Computed values

At the HSE06 on r²SCAN geometries level, an O atom (bonded to 1 In, 1 Ga and 1 Zn at 1.83 to 2.08 Å) in a-InGaZnO₄ (low density, 4.75 g/cc) (quenched structure 4, no defects) (remark: such values missed their lab check; a learned potential made the glass) shows a ¹⁷O NMR quadrupolar coupling parameter C_Q of -4.97 MHz.